Within HSE06, Zr2Se3S in Pm is found to have a calculated smallest valence-to-conduction band separation at the same k-point of 1.32 eV. The (22-1) surface of NbVO5 in Cc was studied in r²SCAN (remark: may be polar), where its γ_surf equals 0.78 J/m². Within PBEsol, KBaGa in P-3m1 is found to have an E_form of -0.26 eV/atom. Within r2SCAN+rVV10, with independent particles, Pt7Au2 in P-31m is found to have a k (film, λ = 193 nm) of 1.20 and a film refractive index at 193 nm of 1.62. CdRh4Tm3 (0001) in R-3m was studied in r²SCAN, where its work function Φ equals 4.04 eV. Within r2SCAN, for the best-conducting or the mean polarisation, MgSrN in Cmcm is found to have an interband onset energy (interband ε₂ = 1, best-conducting or average polarisation) of 2.11 eV and a lowest plasmon excitation energy (polarization-averaged or polarized along the best-conducting direction) of 1.70 eV. Bi2RhLu6 (21-30) in P-62m was studied in r²SCAN, where its γ_surf equals 0.98 J/m². Within r²SCAN, Cr3Si-type OsMo3 is found to have an incompressibility of 306 GPa. Within harmonic phonons in HSE06 (as a correction to r2SCAN's), magnesium metastannate in R3c (element: O) is found to have a HSE06 frequency of the softest zone-centre optic mode (negative when imaginary) of 195 cm^-1, a maximum HSE06 phonon frequency at Γ (no NAC) of 715 cm^-1, a lowest phonon frequency at cell-doubling wavevectors (HSE06, negative if imaginary) of 120 cm^-1, a largest imaginary phonon frequency (HSE06, given as negative, 0 if none) of 0 cm^-1, a HSE06 maximum phonon frequency ω_max of 733 cm^-1 and a mean phonon wavenumber at the HSE06 level of 387 cm^-1. Within r²SCAN, Cr2SiO5 in I41/amd is found to have a volume per atom of 10.8 A^3/atom. Within r2SCAN, from the optical spectrum, Zr3N in R-3c is found to have an intraband plasma energy ħω_p of 3.06 eV. RhTb7I12 in R-3 was studied in Boltzmann equation in r2SCAN, where its wave-like tunneling fraction of the lattice thermal conductivity at 300 K calculated with r2SCAN equals 12.78 %, its anisotropy factor κ_lat(max)/κ_lat(min) at T = 300 K from the BTE with the r2SCAN meta-GGA equals 1.10, its lowest directional κL at 300 K (r2SCAN, phonon BTE) equals 0.49 W/m·K, its mean fractional phonon linewidth ⟨Γ/ω⟩ at T = 300 K from r²SCAN equals 2.6 % and its r2SCAN BTE lattice thermal conductivity at 300 K, averaged over x, y and z equals 0.50 W/m·K. GaLiTeS in I212121 was studied in r²SCAN, where its E_form equals -0.93 eV/atom. Within r2SCAN+rVV10, KGe2N3 in Cmc21 is found to have an incompressibility of 161 GPa. Within r²SCAN, BaAg2F4 in I41/a is found to have a D_calc of 5.79 g/cm³, a ΔE vs. competing phases of 46 meV atom⁻¹ and an atomization energy per atom of 4.02 eV/atom. InAu4Li in C2/m was studied in r²SCAN, where its E_form equals -0.31 eV/atom. Within HSE06, Ta7P16O56 in P-1 is found to have a calculated bandgap energy of 0.13 eV. GaCuGeS4 in I-4 was studied in r2SCAN+rVV10, where its volume per atom equals 19.8 A^3/atom. Li3MgGa2 in P63/mmc was studied in r²SCAN, where its D_calc equals 2.96 g/cm³, its ΔE vs. competing phases equals 48 meV atom⁻¹, its atomization energy per atom equals 2.27 eV/atom and its DOS at EF equals 0.33 per eV per atom. hafnium oxysulfide in P213 was studied in r2SCANh, where its volume per atom equals 15.2 A^3/atom. Ba3Ta4O12 in Im-3m (temperature: 300) was studied in PBEsol, where its 4ph share of the total scattering rate of heat-carrying phonons in a PBEsol phonon BTE calculation at 300 K equals 3.8 % and its MFP above which phonons contribute half of κL at 300 K from the Boltzmann transport equation with PBEsol equals 31.2 nm. Within r2SCAN+rVV10, the (111) surface of Ti2C in Fd-3m is found to have a work function Φ of 4.68 eV. orthorhombic perovskite yttrium scandate was studied in r²SCAN, where its volume per atom equals 12.2 A^3/atom. Within r2SCAN+U, NiMgO2 in P4/mmm is found to have an E_form of -2.16 eV/atom.